First-principles data

With r²SCAN+U, we obtain for VSbF5 [C2/c] an elastic modulus c46 of -3.7 GPa. Calculations on Rh6Zn5Sn [Cmmm] with r²SCAN yield a ρλ product along the least favorable axis of 11.5 ×10⁻¹⁶ Ω m². With r²SCAN, we obtain for RbAgAc2F8 [Pmmm] a m*h,b of 14 m_0 and a m*h,a of 14 m_0. Calculations on LaIr2As2 [P4/nmm] with r²SCAN yield an imaginary dielectric function ε2 (interband only) at 3 eV of 13 and an imaginary dielectric function ε2 (interband only) at 5 eV of 10. With HSE06, we obtain for Sr3NpZr2N6 [C2/m] a calculated E_gap of 0.92 eV. With r²SCAN, we obtain for SrLaAu [Cmcm] a real part of the relative permittivity at 633 nm of -9.5 and an imaginary part of the relative permittivity at 633 nm of 14. Calculations on Ca3Ni6As5 [Pmmn] with r²SCAN yield a Ca 3d PDOS at EF (states/eV/Ca atom) of 0.32, a Ni 3d PDOS at EF (states/eV/Ni atom) of 0.84, an As 4s PDOS at EF (states/eV/As atom) of 0.030 and an As 4p PDOS at EF (states/eV/As atom) of 0.49. Calculations on quadruple perovskite PrCu3Fe4O12 with r²SCAN+U yield an E_f of -1.56 eV/atom. Calculations on YbOsB4 [Pbam] with r²SCAN yield a B–B nearest-neighbor distance of 1.74 angstrom, a closest Os–B contact distance of 2.25 angstrom and a closest Yb–B contact distance of 2.60 angstrom. With r²SCAN+rVV10, we obtain for C7H11O15S2Sc3 [P-1] a closest H–O contact distance of 0.96 angstrom, a closest H–C contact distance of 1.08 angstrom, a closest C–O contact distance of 1.25 angstrom, a C–C nearest-neighbor distance of 1.38 angstrom, a closest O–S contact distance of 1.44 angstrom and a closest Sc–O contact distance of 2.03 angstrom. With r²SCAN+rVV10, we obtain for Rb3MgGe2Br9 [P-3m1] an electron effective mass for density of states calculations of 0.29 m_0, a NC (300 K) of 4e+18 per cm³, a ΔE to next CB of 0.80 eV, a hole effective mass of 0.84 m_0, a density of states effective mass of holes of 2.6 m_0 and a hole effective density of states (Nv) at room temperature of 1.1e+20 per cm³. Calculations on Ti3Mn3GeSi2 [P-62m] with r²SCAN yield a real part of the relative permittivity at 633 nm of -2.2 and an imaginary part of the relative permittivity at 633 nm of 26.